With LAK on r2SCAN geometries, we obtain for an O atom (of a hydroxyl; neighbours In at 2.24 Å (which has 6 O), In at 2.25 Å (6 O), In at 2.26 Å (5 O); H at 0.976 Å; 0.98 Å from the defect) at interstitial H (charge -1; as a hydroxyl; nearest metals In at 2.7 Å, In at 2.8 Å, In at 2.8 Å, Ga at 2.8 Å and Ga at 2.9 Å) in low-density a-InGaZnO₄ (ρ = 4.75 g/cm³) (remark: such values missed their lab check; a learned potential made the glass; it may ionize in a larger cell; metals trap two of the electrons, and in HSE06 such forms are almost never as stable as charge +1; includes a lasting rearrangement of the glass) an electric quadrupole coupling constant C_Q of the O-17 nucleus of -5.84 MHz and an EFG tensor asymmetry of 0.38.